Formula  Symmetry  Case  experiment  Theory  Remark  Work function [eV]
cubic Al  P4132, #213  (001)-oriented surface, d_slab = 5.2 Å  Al (fcc, Fm-3m): work function 4.41 eV ((001) face)  PBEsol  -  4.3
rhombohedral Ag6Mg8Sn  R-3, #148  (0001)-oriented surface, d_slab = 11.2 Å  -  LDA  -  3.5
Ni2CuAl4  R-3m  (11-20) surface, 8.1 Å film  -  optB88-vdW  -  4.5
K2NiF4-type CoF4K2  I4/mmm, #139  (001)-oriented surface, d_slab = 19.6 Å  -  r²SCAN  -  2.6
PtTe5  P2/m  (100) surface, 10.2 Å film  -  HSE06  -  5.0
trigonal Co2Ge2NiPd  P3m1, #156  (11-20)-oriented surface, d_slab = 4.0 Å  -  optB86b-vdW  -  4.8
orthorhombic O4TiV  Pmma, #51  (001)-oriented surface, d_slab = 9.4 Å  -  r2SCAN+rVV10  -  5.2
tetragonal AlMn2  I4/mmm, #139  (101)-oriented surface, d_slab = 10.5 Å  -  rMS-RPBEl  doubtful  3.9